Calculated properties

When Al3Ni4Sc2 [Cmce, orthorhombic] is calculated with r2SCAN, the average Bader volume per Sc atom is 11.1 Å3, the average Bader volume per Ni atom is 20.5 Å3 and the average Bader volume per Al atom is 8.3 Å3.
We ran r2SCAN on Pd2YZn4 [P42/mnm, tetragonal] and found that its minimum palladium–zinc bond distance d_min is 2.55 Å and its minimum yttrium–palladium bond distance d_min is 2.93 Å.
When CaIn3Ga [C2/m] is calculated with r2SCAN, the reflectance (λ = 450 nm) is 73 %, the reflectance (λ = 550 nm) is 73 %, the reflectance (λ = 633 nm) is 74 % and the reflectance (λ = 650 nm) is 74 %.
When Ir9Sc2Sr [R-3m, rhombohedral] is calculated with r2SCAN, the Sc NQCC (absolute value) is 7.65 MHz and the Sc NQR frequency ν_NQR (highest line) is 1.64 MHz.
When CaRu2Al2B [P4/mmm] is calculated with r2SCAN, the reflectance (λ = 450 nm) is 41 %, the reflectance (λ = 550 nm) is 34 %, the reflectance (λ = 633 nm) is 39 % and the reflectance (λ = 650 nm) is 40 %.
We ran r2SCAN on ordered Ag7In0.5Ga0.5 [Amm2, orthorhombic] and found that its mean atomic volume is 17.5 Å^3/atom.
When IrSn2Ti6 [P-62m, hexagonal] is calculated with r2SCAN, the minimum titanium–iridium bond distance d_min is 2.53 Å and the minimum titanium–tin bond distance d_min is 2.87 Å.
We ran r2SCAN on Ag5F [Cm, monoclinic] and found that its bulk modulus K is 89 GPa.
We ran r2SCAN on In11Sn [P6/mmm, hexagonal] and found that its density of states at the Fermi energy is 0.46 per eV per atom.
When IrMnRh4 [Cmmm, orthorhombic] is calculated with r2SCAN, the (ρλ)_max (worst transport axis) is 10.1 ×10⁻¹⁶ Ω m² and the spin polarization of the current is 16 %.
When AgAuMg2 [P4/mmm, tetragonal] is calculated with r2SCAN, the real relative permittivity (n² − k²) at 633 nm is -23 and the ε″(633 nm) is 11.
We ran r2SCAN on BeO4Zn3 [Pmn21, orthorhombic] and found that its rigidity modulus is 60.4 GPa, its Young's modulus is 162 GPa, its Poisson's coefficient ν is 0.34, its density ρ is 5.41 g/cm^3, its incompressibility K is 165 GPa and its universal elastic anisotropy (AU) is 0.11.
When the 121Sb Mössbauer effect in CsS6Sb [P21/c, monoclinic] is calculated with r²SCAN+rVV10, the Sb Mössbauer isomer shift with respect to InSb is -4.21 mm/s, the quadrupole coupling eQV_zz at the Sb site is 11.92 mm/s, the EFG Vzz (Sb) is -27.2 ×10²¹ V/m² and the η of the EFG at Sb is 0.09.
We ran r2SCAN on PtTa5W4 [P4/mmm, tetragonal] and found that its ε2^inter(0.5 eV) is 101, its ε2^inter(0.75 eV) is 76, its ε2^inter(1 eV) is 54, its ε2^inter(1.25 eV) is 45, its ε2^inter(1.5 eV) is 29 and its ε2^inter(2 eV) is 23.
When BrMoO4Tb [P-1, triclinic] is calculated with r2SCAN, the elastic stiffness constant C44 is 11.1 GPa, the elastic stiffness constant C55 is 29.5 GPa, the elastic stiffness constant C66 is 12.3 GPa, the elastic stiffness constant C14 is -3.2 GPa, the elastic stiffness constant C15 is 9.0 GPa and the elastic stiffness constant C16 is 4.3 GPa.
We ran r2SCAN on MgTa4Se8 [P63/mmc] and found that its plasma frequency is 1.24 eV, its root mean square (RMS) electron velocity on the Fermi surface is 2.36 ×10⁵ m/s, its ρλ is 84.2 ×10⁻¹⁶ Ω m², its smallest principal plasma frequency is 1.19 eV, its ħω_p (max) is 1.35 eV and its ρλ along the most favorable axis is 82.4 ×10⁻¹⁶ Ω m².